Calculated properties

Ag7Al3 in Pmm2; r²SCAN; free-carrier plasma energy without interband screening: 5.95 eV; smallest principal value of unscreened ħω_p: 4.86 eV; ħω of the lowest plasmon: 8.81 eV; plasmonic quality factor −ε_1/ε_2 at 633 nm: 1.2; solar absorptance α_s (opaque): 19 %; fraction of daylight transmitted by a 10-nm-thick film: 21 %
BaCaPt2As2 in P-3m1; r²SCAN; reflectivity (450 nm): 35 %; reflectivity (550 nm): 42 %; reflectivity (633 nm): 58 %; reflectivity (650 nm): 59 %
Ag2Ga8Pt in C2/m; r²SCAN; calculated electronic band gap E_g with SOC included: 0.00 eV
Cr2Pu3N6 in I4/mmm; r²SCAN; Fermi-level DOS including spin-orbit effects: 0.46 per eV per atom